* PtZrSe₄ in R3̄m: r2SCAN+rVV10 calculated density 6.85 g cm⁻³, cohesive energy (E_coh) 4.81 eV/atom
* Ta5GeB2 in I4/mcm: DFT (PBE) smallest principal value of the plasma frequency tensor 3.31 eV, ħω_p (largest principal component) 3.41 eV, √⟨v_F²⟩ 4.33 10⁵ m/s, ρ × λ 19.6 10⁻¹⁶ Ω m², resistivity–mean free path product along the most favorable axis 18.5 10⁻¹⁶ Ω m², highest ρλ among the transport axes 22.2 10⁻¹⁶ Ω m²
* CaPtH₃ in Pm3̄m: linear response in PBEsol EPC constant λ 0.31
* NaLiWO₄ in Cmcm: r2SCAN, of the electrons alone RI 1.660, Δn 0.007
* Na2Ti4C3F3 in P-3m1: a learned potential, on a structure that the potential relaxed and DFT didn't equilibrium volume V0 from ML force field relaxation only (no DFT relaxation) 11.03 Å^3/atom, MLIP formation energy (MLIP-relaxed structure, no DFT relaxation) -1.751 eV/atom, energy relative to competing phases from a machine-learning potential, on a geometry optimized with the potential but not with DFT 152 meV atom⁻¹
* Sb₂Po₂Se in R3̄m: rev-vdW-DF2 net magnetization 0.00 μ_B/atom
* HgSn₅ in P6/mmm: DFT (r2SCAN) E_f 0.19 eV/atom
* Ti2O3 in Immm: r2SCAN+rVV10, from the optical spectrum Drude plasma energy ħω_p 4.41 eV
* CdHTeF in P63: the Wannier-Mott model (on r2SCAN's masses and permittivity) exciton binding energy in the hydrogenic Wannier model 0.068 eV, exciton Bohr radius (Wannier-Mott model) 20.7 Å
* CaB₂C₆ in P6/mmm: DFT (r2SCAN) V/N 11.5 Å^3/atom
* BaSbH in P2₁/m: DFT (r2SCAN) net magnetization 0.00 μ_B/atom
* CsHgNbTe₄ in I4̄: DFT (r2SCAN) net magnetization 0.00 μ_B/atom
* Cu₉P₄ in Pm3̄m: DFT (r2SCAN) net magnetization 0.00 μ_B/atom
* Y₅As₂O₁₀(N₃) in C2/m: r2SCAN+rVV10 (remark: without LO-TO splitting) highest Γ-point phonon frequency 2219 cm-1
* LuInF₆ in R3̄: DFT (r2SCAN) calculated density 4.74 g cm⁻³, energy above the convex hull of competing phases 44 meV atom⁻¹, cohesive energy (E_coh) 5.02 eV/atom
* AlAsCl8 in F-43m: r2SCAN+D4 V/N 29.1 Å^3/atom